[r²SCAN] Pt3Fe2(100) slab in Fdd2, 9.2 Å thick film: work function = 5.22 eV
[LDA] Cu3Ni2Y2(100) slab in C2/m, 4.4 Å thick film: work function = 3.29 eV
[LDA] CuNiTe, (001)-oriented film, ~12 Å thick, indexed on the ordered crystal's axes, outermost Cu replaced by Mn: work function = 3.91 eV
[HSE] YScGa in P4/nmm, (100) surface, 6.4 Å film: work function = 3.11 eV